DFT results

We ran r2SCAN+rVV10 with HSE06 band edges on a trigonal SrZn2P2(10-11)/trigonal BaMg2Bi2(10-11) junction and found that its valence band step from the substrate to the film is -0.516 eV and its conduction band step from the substrate to the film is 0.359 eV.
We ran r2SCAN+rVV10 on Pnma Cr3C2(001) on P42/mnm SnO2(100) (remark: this method failed a lab check: work of separation) and found that its ideal work of separation (W_sep) is 3.16 J/m^2.
We ran HSE06 + SOC on GaAsSb (Sb content 81.25%)/AlAs (substrate: In0.359Ga0.641As(110)) and found that its conduction band step from the first layer to the second layer is 0.0770 eV, its valence band step from the second layer to the first layer is 1.31 eV, its computed energy gap of the first layer is 0.486 eV and its computed energy gap of the second layer is 1.88 eV.
We ran r2SCAN+rVV10 on cubic GaSb(110) grown on tetragonal Ba4As2O(001) and found that its ideal work of separation (W_sep) is 0.553 J/m^2, its shortest nearest-neighbor distance across the interface is 2.36 Å and its potential step due to the interface dipole is 1.63 eV.
We ran HSE06 + SOC on GaN/AlGaN (Al content 75%) (substrate: Al0.5Ga0.5N(10−10)) (remark: this method failed a lab check: barrier for holes) and found that its valence band step from the second layer to the first layer is 0.674 eV.
When MnFe4CoRh2 (space group P4/mmm, tetragonal) is calculated with DFT-r2SCAN, the G is 101 GPa and the modulus of elasticity is 256 GPa.
We ran r2SCAN+rVV10 with HSE06 band edges on the hexagonal Nb2AlC(0001)/rhombohedral AlF3(0001) interface (remark: this method failed a lab check: a barrier's change between two metals on one substrate) and found that its Schottky barrier Φn is 2.43 eV and its Schottky barrier Φp is 8.31 eV.
When P63/mmc InSe(0001) on P63/mmc MnTe(0001) is calculated with r2SCAN+rVV10, the ideal work of separation (W_sep) is 0.182 J/m^2, the shortest nearest-neighbor distance across the interface is 4.00 Å and the potential step due to the interface dipole is 0.118 eV.
When cubic ZnS(111)A grown on hexagonal Si3N4(0001) is calculated with r2SCAN+rVV10, the ideal work of separation (W_sep) is 1.85 J/m^2, the shortest nearest-neighbor distance across the interface is 1.92 Å and the potential step due to the interface dipole is -1.71 eV.
When a tetragonal CaWO4(001)/cubic Cs2SnCl6(100) junction is calculated with r2SCAN+rVV10 with HSE06 band edges, the valence band step from the substrate to the film is -1.25 eV and the conduction band step from the substrate to the film is 0.415 eV.
When Sc4VCr7B8C4 (space group Amm2, orthorhombic) is calculated with DFT-r2SCAN, the bulk modulus is 194 GPa.
When a cubic PbF2(110)/hexagonal AgAlO2(10-10) junction is calculated with r2SCAN+rVV10 with HSE06 band edges, the valence band step from the substrate to the film is -2.15 eV and the conduction band step from the substrate to the film is 0.398 eV.
We ran r2SCAN+rVV10 with HSE06 band edges on a tetragonal AgInTe2(001)/cubic CdTe(100) junction, fit 2 and found that its valence band step from the substrate to the film is 0.353 eV and its conduction band step from the substrate to the film is -0.141 eV.
When Hg0.1875Zn0.8125S0.125Te0.875/MgS (substrate: Zn0.575Cd0.425Se(110)) is calculated with HSE06 + SOC, the conduction band step from the first layer to the second layer is 0.232 eV, the valence band step from the second layer to the first layer is 2.46 eV, the computed energy gap of the first layer is 1.36 eV and the computed energy gap of the second layer is 4.05 eV.
When In0.625Ga0.375As/AlAs on In0.375Al0.625As(001) is calculated with HSE06 + SOC, the conduction band step from the first layer to the second layer is 0.666 eV, the valence band step from the second layer to the first layer is 0.515 eV, the computed energy gap of the first layer is 0.557 eV and the computed energy gap of the second layer is 1.74 eV.
When RhGe on InGaAs2(110) is calculated with DFT-r2SCAN, the interfacial energy γ is 0.860 J/m^2.
When tetragonal BaTiO3(100) grown on monoclinic Ca3WO6(001) is calculated with r2SCAN+rVV10, the ideal work of separation (W_sep) is 2.96 J/m^2, the shortest nearest-neighbor distance across the interface is 1.82 Å and the potential step due to the interface dipole is 1.81 eV.
We ran r2SCAN+rVV10 with HSE06 band edges on a rhombohedral Cr2O3(01-12)/rhombohedral CdCN2(01-12) junction and found that its valence band step from the substrate to the film is -0.330 eV and its conduction band step from the substrate to the film is 0.617 eV.
When a cubic MgO(100)/rhombohedral Bi2GeTe4(0001) junction is calculated with r2SCAN+rVV10 with HSE06 band edges, the valence band step from the substrate to the film is -1.57 eV and the conduction band step from the substrate to the film is 4.78 eV.
When a rhombohedral BaTiO3(11-20)/cubic OsSi(110) junction is calculated with r2SCAN+rVV10 with HSE06 band edges, the valence band step from the substrate to the film is -3.56 eV and the conduction band step from the substrate to the film is -0.691 eV.
When a cubic Li2S(111)/cubic CaS(100) junction is calculated with r2SCAN+rVV10 with HSE06 band edges, the valence band step from the substrate to the film is 0.0166 eV and the conduction band step from the substrate to the film is 0.946 eV.
When TiTaVB6 (space group P-6m2, hexagonal) is calculated with DFT-r2SCAN, the formation energy per atom is -0.86 eV atom⁻¹.
When the SnO2(110)–Ir(001) interface is calculated with r2SCAN+rVV10 (remark: this method failed a lab check: a work of adhesion's change between two substrates), the separation work is 2.03 J/m^2, the min(W_sep, 2γ_metal) is 2.03 J/m^2 and the contact angle (CA) is 115 deg.
When In2TeO6 (space group P42/mnm, tetragonal) is calculated with DFT-r2SCAN, the bulk modulus is 184 GPa.
When cubic ScSe(100) grown on cubic KF(100) is calculated with r2SCAN+rVV10, the shortest nearest-neighbor distance across the interface is 2.34 Å and the potential step due to the interface dipole is 3.85 eV.
When P-3m1 BaMg2P2(0001) on R-3m SmSI(0001) is calculated with r2SCAN+rVV10, the ideal work of separation (W_sep) is 0.275 J/m^2, the shortest nearest-neighbor distance across the interface is 3.08 Å and the potential step due to the interface dipole is 0.537 eV.
We ran r2SCAN+rVV10 on Fm-3m Ir(111) on Fd-3m ZrMo2(111) and found that its ideal work of separation (W_sep) is 6.08 J/m^2, its shortest nearest-neighbor distance across the interface is 2.67 Å and its work function difference (film minus the substrate) is 0.914 eV.
When WTe3O12 (space group R-3) (partner: Ag(001)) is calculated with r2SCAN+rVV10, the interfacial adhesion work W_adh with Ag(001) at the r²SCAN+rVV10 level is 1.78 J/m^2, the wetting ratio Wad/2γ with Ag(001) (r²SCAN+rVV10) is 0.70 and the interfacial energy γ with the silver (001) surface calculated using r2SCAN+rVV10 is 0.79 J/m^2.
We ran DFT-r2SCAN on Ti2Si (space group P6222) and found that its volume per atom is 15.5 A^3/atom.
We ran DFT-r2SCAN on Ti5Si3 (space group P63/mcm) and found that its magnetization M is 0.00 μ_B/atom.
When I-4 Ni3P(110) on Fm-3m MgO(100) is calculated with r2SCAN+rVV10 (remark: this method failed a lab check: work of separation), the ideal work of separation (W_sep) is 1.07 J/m^2.
We ran r2SCAN+rVV10 with HSE06 band edges on a cubic BaO(100)/orthorhombic FeAs2(101) junction and found that its valence band step from the substrate to the film is -0.666 eV and its conduction band step from the substrate to the film is 1.24 eV.